We ran LAK on r²SCAN geometries on an O atom (bonded to 2 In and 2 Ga; 3.06 Å from the defect) at an O vacancy (charge 0; the missing O was bonded to 1 In, 1 Ga and 1 Zn; nearest metals In at 1.4 Å, Ga at 1.6 Å, Zn at 2.3 Å, Zn at 2.8 Å and Zn at 3.0 Å) in am-InGaZnO4 (remark: such values missed their lab check; a learned potential made the glass) and found that its quadrupole coupling C_Q of ¹⁷O is -1.88 MHz.